tetragonal SrY<sub>3</sub>Zn<sub>2</sub> (P4/mmm), in the SrCa<sub>3</sub>Zn<sub>2</sub> lattice | WC | average DOS within approximately ±0.2 eV of the Fermi level 1.517 states/eV per atom
Y2Mn2CoRuGe4 (C222) | HSE06 hybrid DFT | average DOS within approximately ±0.2 eV of the Fermi level 0.239 states/eV per atom | spin polarisation of the electronic states near the Fermi level 40.73 % | highest spin moment of any atom 3.983 μ_B
monoclinic Sb<sub>2</sub>AsS<sub>2</sub> (C2/m), at 3 GPa | SCAN+rVV10 | average DOS within approximately ±0.2 eV of the Fermi level 0.014 states/eV per atom
tetragonal CaAl<sub>3</sub>Zn (I4mm), in the CaMg<sub>3</sub>Zn lattice | LAK | average DOS within approximately ±0.2 eV of the Fermi level 0.250 states/eV per atom
tetragonal Ag<sub>2</sub>Au (I4/mmm), in the Pd<sub>2</sub>Au lattice | rSCAN | average DOS within approximately ±0.2 eV of the Fermi level 0.257 states/eV per atom | average v<sub>F</sub> 12.55 10⁵ m/s
trigonal ordered Sn<sub>0.25</sub>Ge<sub>0.125</sub>Si<sub>0.625</sub> (P3m1) | SCAN | average DOS within approximately ±0.2 eV of the Fermi level 0.064 states/eV per atom
tetragonal ordered IrIn<sub>0.5</sub>Ga<sub>0.5</sub> (P4/mmm) | r²SCAN+SOC | average DOS within approximately ±0.2 eV of the Fermi level 0.305 states/eV per atom | average v<sub>F</sub> 7.224 10⁵ m/s
tetragonal TaTi<sub>4</sub>C<sub>5</sub> (I4/m) | DFT (PBEsol) | average DOS within approximately ±0.2 eV of the Fermi level 0.225 states/eV per atom | Hill shear modulus 209.9 GPa | Young's modulus E in the Hill approximation 505.3 GPa | C<sub>11</sub> 582.5 GPa | C<sub>12</sub> 142.0 GPa | C<sub>13</sub> 127.0 GPa
L12 Ni<sub>3</sub>In, +2.4% [001] uniaxial strain, lateral dimensions fixed | r²SCAN+rVV10 | average DOS within approximately ±0.2 eV of the Fermi level 0.699 states/eV per atom | average v<sub>F</sub> 2.886 10⁵ m/s | spin polarisation of the electronic states near the Fermi level -63.23 % | highest spin moment of any atom 0.374 μ_B
tetragonal LaNi<sub>2</sub>P<sub>2</sub> (I4/mmm), at 7.5 GPa | SCAN | average DOS within approximately ±0.2 eV of the Fermi level 0.343 states/eV per atom
orthorhombic Zn<sub>3</sub>Al (Cmmm) | r2SCAN meta-GGA (remark: doubtful) | average DOS within approximately ±0.2 eV of the Fermi level 0.254 states/eV per atom
trigonal BaMgAu<sub>2</sub>Al<sub>2</sub> (P-3m1) | DFT-LDA | average DOS within approximately ±0.2 eV of the Fermi level 0.454 states/eV per atom